Simulation summary

Compound, Symmetry, Case, Theory, Remark, Result
zincblende beryllium selenide, -, copper-for-beryllium substitution, r²SCAN with HSE06 band edges, further charges may be stable, emission width at 300 K (electron capture at charge 0) 0.30 eV
C14H14Cl2N4Zn, P21, "Cl vacancy, site 2a at 0.08 0.18 0.37", r²SCAN+rVV10 with HSE06 band edges, -, transition level above valence band (+1/0) 3.31 eV; transition level below conduction band (+1/0) 1.97 eV; transition level above valence band (0/-1) 4.12 eV; transition level below conduction band (0/-1) 1.16 eV
Si, -, "Zn migration by the interstitial mechanism, diamond-cubic, charge 0", HSE06 hybrid DFT, -, migration barrier (in all three dimensions) 0.98 eV
Ta0.75W0.25Se2, P63/mmc, random solid solution, r²SCAN+rVV10, -, mixing energy 8.4 meV/atom; interaction parameter 0.134 eV per shared site; density 8.58 g/cm³; volume above Vegard's law -0.5 %
orthorhombic Sn2Pt2VSc, Pmn21, "(011) surface plane, Sc-terminated, with Pt beneath, from the bulk band edges", r2SCAN meta-GGA, -, electron affinity 3.30 eV
hexagonal Bi3Th5, P63/mcm, "(10-10) surface plane, Bi-terminated, with Th beneath", r²SCAN+rVV10, -, work function 3.69 eV
TiN, Fm-3m, "Nb migration by the vacancy mechanism, rock-salt, on Ti's site, paired with a vacancy of Ti", r2SCAN meta-GGA, -, migration barrier (in all three dimensions) 4.60 eV; top of the highest hop in which the guest moves 4.60 eV
Ge4Se9, Pca21, "Sb on Se's site, site 4a at 0.15 0.34 0.48", HSE06 hybrid DFT, -, transition level above valence band (+1/0) 0.89 eV; transition level below conduction band (+1/0) 1.47 eV; transition level above valence band (0/-1) 1.73 eV; transition level below conduction band (0/-1) 0.62 eV
monoclinic ScCoSm2O6, P21/c, "antisite scandium on the cobalt sublattice, Δμ at the growth limit of lowest defect ΔHf", r²SCAN with HSE06 band edges, -, formation energy with Fermi level in mid gap 0.42 eV
trigonal silicon carbide, P3m1, "vacancy on the silicon sublattice, 1b site at fractional coordinates 1/3, 2/3, 0.2, optimal growth conditions for forming this defect", r²SCAN with HSE06 band edges, -, formation energy with Fermi level at valence band top (charge +2) 3.21 eV; formation energy with Fermi level at valence band top (charge +1) 4.58 eV; formation energy with Fermi level at valence band top (charge -1) 8.31 eV; formation energy with Fermi level at valence band top (charge -2) 10.83 eV; formation energy with Fermi level at valence band top (charge -3) 13.79 eV
β-niobium oxynitride, -, hydrogen interstitial, DD-RSH-CAM, -, transition level above valence band (+1/0) 2.80 eV; transition level below conduction band (+1/0) 0.02 eV
Ruddlesden-Popper TiYNaO4, Pbcm, "(100) surface plane, Na-terminated, with O beneath", r2SCAN meta-GGA, -, tensile surface stress averaged over directions 0.5 N/m
Ba5SrO6, C2/m, "K on Ba's site, site 4g at 0 0.34 0", r²SCAN with HSE06 band edges, further charges may be stable, emission width at 300 K (electron capture at charge 0) 0.47 eV
cubic ZnGd3O, Pm-3m, "(110) surface plane, terminated by half a layer of Gd, with GdZnO beneath", r2SCAN meta-GGA, -, moment within spheres of topmost atoms (Gd) 7.06 μB
orthorhombic Ca2BN2H, Pnma, "(210) surface plane, N-terminated, with H beneath, from the bulk band edges", HSE06 hybrid DFT, -, electron affinity 0.86 eV
tetragonal Sn3AuBa, I4mm, "(001) surface plane, Ba-terminated, with Sn beneath and, on the other side, Au-terminated, with 2 Sn beneath", r2SCAN meta-GGA, -, mean surface energy 0.64 J/m²; mean tensile surface stress averaged over directions -0.4 N/m
tetragonal ThPSe, P4/nmm, "(001) surface plane, Se-terminated, with Th beneath", r2SCAN meta-GGA, -, surface energy 0.36 J/m²
monoclinic bismuth indate, C2/c, "(111) surface plane, terminated by half a layer of O, with Bi beneath, from the bulk band edges", HSE06 hybrid DFT, -, ionization energy 6.67 eV
Ba2LaNb0.75Bi0.25O6, C2/m, random solid solution, r2SCAN meta-GGA, -, mixing energy 1.1 meV/atom; interaction parameter 0.058 eV per shared site; density 6.39 g/cm³; volume above Vegard's law 0.0 %
zircon-type thulium vanadate, -, "(100) surface plane, O-terminated, with TmVO2 beneath, from the bulk band edges", r2SCAN meta-GGA, 4f levels left out, electron affinity 4.74 eV
BS2, P21/c, -, r²SCAN+rVV10, -, nearest neighbours (B–S) 1.79 Å
Sr2Pt2Ge, Fdd2, "(010) surface, ending in Sr over 2 Pt", r2SCAN meta-GGA, -, work function 2.16 eV
cubic diamond (carbon), -, substitutional tin dopant complexed with a substitutional germanium dopant, r2SCAN meta-GGA, Ge_C–Sn_C(+1) may not be converged; Ge_C–Sn_C(0) may not be converged, transition level above valence band (+1/0) 0.96 eV
hexagonal Co4UB, P6/mmm, "(10-10) surface plane, CoB-terminated, with 4 Co beneath and, on the other side, U2Co2-terminated, with CoB beneath", r2SCAN meta-GGA, -, mean surface energy 2.25 J/m²; mean tensile surface stress averaged over directions 1.6 N/m